Task: estimate the DFT (r2SCAN) result for Au₁₀Zn₆Ga (P3̄1m, trigonal).
Answer: mean Bader charge (Au) -0.44 e, mean Bader charge (Zn) 0.63 e and mean Bader charge (Ga) 0.59 e

Task: estimate the DFT (r2SCAN) result for V₅Mo₇ (C2/m, monoclinic).
Answer: mean Bader charge (V) 0.54 e and mean Bader charge (Mo) -0.39 e

Task: estimate the DFT (r2SCAN) result for SrCuAu₄Sn₂ (R3̄m, rhombohedral).
Answer: mean Bader charge (Sr) 1.46 e, mean Bader charge (Cu) 0.36 e, mean Bader charge (Au) -0.73 e and mean Bader charge (Sn) 0.55 e

Q: What does r2SCAN+U+rVV10 give for NiRe2O8·4H2O (P-1)?
A: The mean Bader charge (Ni) is 1.44 e, the mean Bader charge (Re) is 2.96 e, the mean Bader charge (O) is -1.04 e and the mean Bader charge (H) is 0.64 e.

Q: What does DFT (r2SCAN) give for Ca₄AuN₂ (Cmcm, orthorhombic)?
A: The mean Bader charge (Ca) is 1.37 e, the mean Bader charge (Au) is -1.47 e and the mean Bader charge (N) is -2.01 e.

Task: estimate the DFT (r2SCAN) result for Ca₄Pt₂N (I4/mmm, tetragonal).
Answer: mean Bader charge (Ca) 1.38 e, mean Bader charge (Pt) -1.80 e and mean Bader charge (N) -1.94 e

Task: estimate the DFT (r2SCAN) result for Nb4CoGa (P4/mcc).
Answer: mean Bader charge (Nb) 0.59 e, mean Bader charge (Co) -1.33 e and mean Bader charge (Ga) -1.05 e

Q: What does r2SCAN+rVV10 give for Cs₂NaLuAt₆ (Fm3̄m, cubic)?
A: The mean Bader charge (Cs) is 0.85 e, the mean Bader charge (Na) is 0.85 e, the mean Bader charge (Lu) is 1.85 e and the mean Bader charge (At) is -0.73 e.

Q: What does DFT (r2SCAN) give for Mg₂CoIrP₂ (Ibam, orthorhombic)?
A: The mean Bader charge (Mg) is 1.63 e, the mean Bader charge (Co) is -0.02 e, the mean Bader charge (Ir) is -0.91 e and the mean Bader charge (P) is -1.17 e.

Q: What does DFT (r2SCAN) give for SrPd (Cmcm)?
A: The mean Bader charge (Sr) is 1.30 e and the mean Bader charge (Pd) is -1.30 e.

Q: What does r2SCAN+U give for BiCrO₃ (P2₁/c, monoclinic)?
A: The mean Bader charge (Bi) is 1.86 e, the mean Bader charge (Cr) is 1.87 e and the mean Bader charge (O) is -1.24 e.

Task: estimate the DFT (r2SCAN) result for Ca₄CuAuN₂ (Amm2, orthorhombic).
Answer: mean Bader charge (Ca) 1.39 e, mean Bader charge (Cu) -0.57 e, mean Bader charge (Au) -1.04 e and mean Bader charge (N) -1.98 e

Q: What does r2SCAN+U give for KNa2FeO3 (Pnma)?
A: The mean Bader charge (K) is 0.81 e, the mean Bader charge (Na) is 0.86 e, the mean Bader charge (Fe) is 1.69 e and the mean Bader charge (O) is -1.40 e.

Q: What does DFT (r2SCAN) give for ordered Mg₀.₂₅Zn₀.₇₅Cu (P4/mmm, tetragonal)?
A: The mean Bader charge (Mg) is 1.59 e, the mean Bader charge (Cu) is -0.43 e and the mean Bader charge (Zn) is 0.05 e.

Q: What does DFT (r2SCAN) give for Th₃Au₂Si₄ (C2/m, monoclinic)?
A: The mean Bader charge (Th) is 1.79 e, the mean Bader charge (Au) is -1.66 e and the mean Bader charge (Si) is -0.51 e.

Q: What does DFT (r2SCAN) give for ordered ZrSiTe₀.₅S₀.₅ (P4mm, tetragonal)?
A: The mean Bader charge (Zr) is 1.68 e, the mean Bader charge (Si) is -0.63 e, the mean Bader charge (Te) is -0.91 e and the mean Bader charge (S) is -1.21 e.

Q: What does r2SCAN+rVV10 give for Cs₂NaGeCl₅ (Cmc2₁, orthorhombic)?
A: The mean Bader charge (Cs) is 0.86 e, the mean Bader charge (Na) is 0.89 e, the mean Bader charge (Ge) is 1.16 e and the mean Bader charge (Cl) is -0.75 e.

Task: estimate the DFT (r2SCAN) result for Mn2GaN (C2/m).
Answer: mean Bader charge (Mn) 0.95 e, mean Bader charge (Ga) -0.35 e and mean Bader charge (N) -1.55 e

Task: estimate the DFT (r2SCAN) result for CaNi₄C (P6/mmm, hexagonal).
Answer: mean Bader charge (Ca) 1.33 e, mean Bader charge (Ni) -0.09 e and mean Bader charge (C) -0.97 e

Q: What does DFT (r2SCAN) give for Ti3SiC (Pnma)?
A: The mean Bader charge (Ti) is 1.32 e, the mean Bader charge (Si) is -1.89 e and the mean Bader charge (C) is -2.07 e.

Q: What does r2SCAN+rVV10 give for Tl₂Y₂ZrSe₆ (C2/m, monoclinic)?
A: The mean Bader charge (Tl) is 0.61 e, the mean Bader charge (Y) is 1.94 e, the mean Bader charge (Zr) is 2.07 e and the mean Bader charge (Se) is -1.20 e.

Task: estimate the DFT (r2SCAN) result for KHgRhF₆ (Imma, orthorhombic).
Answer: mean Bader charge (K) 0.94 e, mean Bader charge (Hg) 1.33 e, mean Bader charge (Rh) 1.68 e and mean Bader charge (F) -0.66 e

Q: What does DFT (r2SCAN) give for LiIrTeO₆ (P3̄1c, trigonal)?
A: The mean Bader charge (Li) is 0.93 e, the mean Bader charge (Ir) is 2.06 e, the mean Bader charge (Te) is 3.28 e and the mean Bader charge (O) is -1.04 e.

Task: estimate the r2SCAN+rVV10 result for C10H10F3NO7 (P-1).
Answer: mean Bader charge (C) 0.98 e, mean Bader charge (H) 0.19 e, mean Bader charge (O) -1.21 e, mean Bader charge (N) -1.28 e and mean Bader charge (F) -0.67 e

Task: estimate the DFT (r2SCAN) result for CaPt₄In₆ (I4̄2m, tetragonal).
Answer: mean Bader charge (Ca) 1.44 e, mean Bader charge (Pt) -1.21 e and mean Bader charge (In) 0.57 e

Q: What does DFT (r2SCAN) give for BaIrGa3 (Imma)?
A: The mean Bader charge (Ba) is 1.21 e, the mean Bader charge (Ir) is -1.44 e and the mean Bader charge (Ga) is 0.08 e.

Q: What does DFT (r2SCAN) give for ScNi₂Zn (I4/mmm, tetragonal)?
A: The mean Bader charge (Sc) is 1.52 e, the mean Bader charge (Ni) is -0.72 e and the mean Bader charge (Zn) is -0.08 e.

Task: estimate the r2SCAN+rVV10 result for BaAuPuTe₃ (Cmcm, orthorhombic).
Answer: mean Bader charge (Ba) 1.41 e, mean Bader charge (Au) -0.42 e, mean Bader charge (Pu) 1.58 e and mean Bader charge (Te) -0.86 e

Q: What does r2SCAN+rVV10 give for C₁₀H₁₂Br₄N₂Pb (C2/m, monoclinic)?
A: The mean Bader charge (N) is -1.35 e, the mean Bader charge (H) is 0.17 e, the mean Bader charge (Pb) is 1.20 e, the mean Bader charge (C) is 0.21 e and the mean Bader charge (Br) is -0.67 e.

Task: estimate the DFT (r2SCAN) result for Zr₂Ru₅B₄ (Pbam, orthorhombic).
Answer: mean Bader charge (Zr) 1.66 e, mean Bader charge (Ru) -0.37 e and mean Bader charge (B) -0.36 e

Q: What does r2SCAN+rVV10 give for Gd₅CuBi₃ (P6₃/mcm, hexagonal)?
A: The mean Bader charge (Gd) is 1.23 e, the mean Bader charge (Cu) is -1.17 e and the mean Bader charge (Bi) is -1.66 e.

Q: What does r2SCAN+rVV10 give for C₃₁H₃₄Co₃O₆P₃ (P1, triclinic)?
A: The mean Bader charge (Co) is 0.50 e, the mean Bader charge (H) is 0.06 e, the mean Bader charge (C) is -0.06 e, the mean Bader charge (P) is 1.92 e and the mean Bader charge (O) is -1.22 e.